First-principles data

Calculations on CaBeSi (space group P6<sub>3</sub>/mmc) with r²SCAN yield a mass density of 2.25 g/cm3 and an electronic DOS g(E<sub>F</sub>) of 0.209 per eV per atom.
With r²SCAN, we obtain for CoNiP (space group P4/nmm) a mass density of 7.51 g/cm3, an energy relative to competing phases of 35 meV per atom, a cohesive energy of 4.73 eV per atom and an electronic DOS g(E<sub>F</sub>) of 0.25 per eV per atom.
Measurements on Bi2GeTe4 (R-3m) find a density of 7.512 g/cm³ (trigonal, X-ray density). Calculations on Bi2GeTe4 (space group R-3m) with r²SCAN+rVV10 yield a mass density of 7.31 g/cm3 and a cohesive energy of 2.93 eV per atom.
Calculations on TlBiSF<sub>2</sub> (space group P3m1) with r²SCAN+rVV10 yield a mass density of 7.44 g/cm3, an energy relative to competing phases of 62 meV per atom and a cohesive energy of 3.55 eV per atom.
With r²SCAN+rVV10, we obtain for BeCO3 (space group P1) a mass density of 2.59 g/cm3 and a cohesive energy of 6.01 eV per atom.
With GGA-PBEsol, we obtain for LaCoSn2 (space group Cmcm) a mass density of 7.95 g/cm3 and an electronic DOS g(E<sub>F</sub>) of 0.58 per eV per atom.
With GGA-PBEsol, we obtain for ScPt<sub>2</sub>Sn (space group Fm-3m) a mass density of 13.21 g/cm3 and an electronic DOS g(E<sub>F</sub>) of 0.50 per eV per atom.
With r²SCAN, we obtain for Lu2CdZn (space group Fm-3m) a mass density of 9.72 g/cm3, an energy relative to competing phases of 24 meV per atom, a cohesive energy of 3.13 eV per atom and an electronic DOS g(E<sub>F</sub>) of 0.61 per eV per atom.
As measured, PbBr2 (Pnma) has a density of 6.66 g/cm³ (given as specific gravity) and a cohesive energy of 2.4 eV per atom. Calculations on lead bromide (space group Fm-3m) with r²SCAN+rVV10 yield a mass density of 6.23 g/cm3, an energy relative to competing phases of 46 meV per atom and a cohesive energy of 3.03 eV per atom.
With r²SCAN+rVV10, we obtain for Cu2WSe4 (space group I-42m) a mass density of 6.33 g/cm3 and a cohesive energy of 4.29 eV per atom.
With r²SCAN, we obtain for CePtN (space group P4/nmm) a mass density of 10.60 g/cm3, a cohesive energy of 6.03 eV per atom and an electronic DOS g(E<sub>F</sub>) of 0.267 per eV per atom.
Calculations on K<sub>3</sub>ScV<sub>2</sub>O<sub>8</sub> (space group P-3m1) with r²SCAN yield a mass density of 3.06 g/cm3, an energy relative to competing phases of -32 meV per atom and a cohesive energy of 5.53 eV per atom.